DFT results

[r2SCAN+U] CrVO3 (#161): formation energy = -2.44 eV/atom
[r2SCAN meta-GGA] KNiSb (#63): bulk modulus = 24 GPa
[r2SCAN meta-GGA] Cs3AgI2 (#63): shear modulus = 4 GPa, Young's modulus = 11 GPa
[r2SCAN+rVV10] TiP3N6 (#14): calculated band gap = 0.63 eV